First-principles data

We ran HSE06 hybrid DFT on Zr3Pt2Ni (P21/m) and found that its heat of formation is -0.98 eV/atom.
When tetragonal U2SbAsSe2 (P-4m2, no. 115) (1 + 1 superlattice) is calculated with DFT (PBEsol), the N(E) within ~0.4 eV of EF is 1.828 states/eV per atom, the spin polarization near the Fermi level is 81.10 % and the maximum local spin moment is 2.121 μ_B.